DFT results

Task: estimate the r2SCAN result for Mn2Co2C (P4/mmm, No. 123).
Answer: formation enthalpy 0.06 eV atom⁻¹

Task: estimate the r2SCAN result for Sn2C (C2/m, No. 12).
Answer: formation enthalpy 0.14 eV atom⁻¹

Q: What does r²SCAN+rVV10 give for Bi2WO7 (Cc)?
A: The formation enthalpy is -1.51 eV atom⁻¹.

Q: What does rev-vdW-DF2 give for SnGeS3 (Pnma, No. 62)?
A: The formation enthalpy is -0.39 eV atom⁻¹.

Task: estimate the r2SCAN result for Rb3Y2(AsO4)3 (C2/c, No. 15).
Answer: formation enthalpy -2.31 eV atom⁻¹

Task: estimate the PBEsol result for TaVRu2 (I4/mmm, No. 139).
Answer: formation enthalpy -0.22 eV atom⁻¹

Q: What does r²SCAN+rVV10 give for ScAlSe3 (Cmc21)?
A: The formation enthalpy is -1.48 eV atom⁻¹.

Q: What does r²SCAN+rVV10 give for CoNi2P (I-4)?
A: The formation enthalpy is -0.38 eV atom⁻¹.

Q: What does r2SCAN give for SrMo2O5 (R-3m, No. 166)?
A: The formation enthalpy is -2.45 eV atom⁻¹.

Task: estimate the r2SCAN result for ZrVGe2 (Immm).
Answer: formation enthalpy -0.62 eV atom⁻¹

Q: What does r2SCAN give for MgTaO3 (P-1) (no spin)?
A: The formation enthalpy is -2.89 eV atom⁻¹.

Task: estimate the r2SCAN result for LuYRh8B8 (P-4m2, No. 115).
Answer: formation enthalpy -0.63 eV atom⁻¹

Q: What does r²SCAN+rVV10 give for SrAl2F8 (Cmmm, No. 65)?
A: The formation enthalpy is -3.98 eV atom⁻¹.

Q: What does r²SCAN+rVV10 give for NiMnS2 (P63mc, No. 186)?
A: The formation enthalpy is -0.79 eV atom⁻¹.

Task: estimate the r2SCAN result for ZnAl3O5 (P21/c, No. 14).
Answer: formation enthalpy -2.90 eV atom⁻¹

Task: estimate the r2SCAN result for Sr2LaTi3H3O6 (P63/mmc, No. 194).
Answer: formation enthalpy -2.46 eV atom⁻¹